1. single-layer SnS-type PbSnTe2 with upper Sn/Te and lower Pb/Te atoms, relaxed from a polar start: r2SCAN+rVV10 (remark: not checked against measurements) shortest Pb–Te bond length for 5-coordinate Pb 2.98 Å, maximum Pb-Te distance for Pb with 5 neighbors 3.31 Å, shortest Sn–Te bond length for 5-coordinate Sn 2.92 Å, maximum Sn-Te distance for Sn with 5 neighbors 3.41 Å